{"formula": "amorphous InGaZnO4 of low density (5.53 g/cm³)", "case": "Zn atom (neighbours O at 1.99, 1.99 and 2.03 Å; H at 1.76 Å; nearest metal Ga at 2.89 Å; 1.76 Å from the defect) at an O vacancy holding one H (charge +1; as H on metal; the missing O was bonded to 3 In and 1 Zn; nearest metals In at 1.8 Å, In at 2.5 Å, In at 2.8 Å, In at 2.9 Å and Zn at 3.0 Å)", "xc": "HSE06 ΔSCF on r2SCAN geometries", "remark": "not checked against measurements; a learned potential made the glass; without the cell's charged background, about 0.2 eV higher per unit of positive charge", "Zn 2p binding energy relative to the average for zinc in the defect-free film [eV]": 0.50}